First-principles data

Sc on Hf's site next to a vacancy of O in HfO2 (Pca21) (in its lowest form at each charge) was studied in DFT-r2SCAN (remark: not checked against measurements), where its lowest principal value of the elastic dipole tensor for q = +1, EF = E_VBM (positive = expansive) equals -5.2 eV, its intermediate principal component of the defect elastic dipole in charge state +1, Fermi energy at the valence-band maximum, positive for a defect that expands the host equals 2.1 eV and its elastic dipole tensor, max. principal value (q = +1, EF at VBM, > 0 for expansion) equals 4.5 eV.
C on O's site next to C on Si's site in alpha-quartz SiO2 (P3221) (in its lowest form at each charge) was studied in DFT-r2SCAN (remark: depends on the cell's size; not checked against measurements), where its minimum principal component of the elastic dipole tensor for q = 0 (positive = expansive) equals -11.3 eV, its intermediate principal elastic dipole component, charge 0 (sign convention: positive = expansive) equals 1.0 eV and its largest eigenvalue of the defect force-dipole tensor at charge 0 (positive when the defect expands the lattice) equals 9.5 eV.
A Sc–vacancy defect pair (Sc_{Si}–Vac_{C}) in 4H-carborundum (ground-state configuration in each charge state) was studied in DFT-HSE06 (remark: not checked against measurements), where its lowest principal value of the elastic dipole tensor for q = +1, EF = E_VBM (positive = expansive) equals 0.3 eV, its intermediate principal component of the defect elastic dipole in charge state +1, Fermi energy at the valence-band maximum, positive for a defect that expands the host equals 7.9 eV and its elastic dipole tensor, max. principal value (q = +1, EF at VBM, > 0 for expansion) equals 13.7 eV.
Within DFT-HSE06, a Cl–Zr defect pair (Cl_{O}–Zr_{Al}) in α-aluminum(III) oxide (R-3c, No. 167) (ground-state configuration in each charge state) (remark: the pair may not be bound; not checked against measurements) is found to have a lowest principal value of the elastic dipole tensor for q = +2, EF = E_VBM (positive = expansive) of 25.2 eV, an intermediate principal component of the defect elastic dipole in charge state +2, Fermi energy at the valence-band maximum, positive for a defect that expands the host of 33.1 eV and an elastic dipole tensor, max. principal value (q = +2, EF at VBM, > 0 for expansion) of 43.4 eV.